Pb5C2Ge2Sn (space group R3m) / PET-MAD-S 1.6 (machine-learned potential) / volume: 26 Å³ per atom
MgPtPdSn (space group F-43m, cubic) / DFT (LDA) / density of states within about 0.2 eV of the Fermi level: 0.352 states/eV per atom / mean Fermi velocity: 9.435 10⁵ m/s
YLu$_2$TaO$_7$ (space group Cmcm, orthorhombic) / SevenNet-l3i5 (machine-learned potential) / volume: 13 Å³ per atom
SnPb$_4$Se$_2$Te$_3$ (space group R3m, rhombohedral) / HISS / calculated band gap: 0.7 eV
TaPt (space group Cmcm, orthorhombic) / r2SCAN+rVV10 / formation energy: -0.6 eV per atom
B2 NiMn, +4.5% uniaxial strain along [001], other dimensions held / BLYP / lowest optical phonon at the zone centre (negative if imaginary): 186.4 cm⁻¹
Sc$_2$AsSe (space group C2/m, monoclinic) / DFT-HSE06 / density of states within about 0.4 eV of the Fermi level: 0.332 states/eV per atom
HfZrVN3 (space group P63mc) / HISS / density of states within about 0.4 eV of the Fermi level: 0.178 states/eV per atom